1. InGaNAs (space group P3m1), neutral gallium-site vacancy, 36-atom cell, from the pure elements: DFT (PBEsol) defect formation energy 2.51 eV
2. NbWSi4 (space group Cmmm), neutral niobium-site vacancy, 36-atom cell, from the pure elements: DFT (PBEsol) defect formation energy 4.05 eV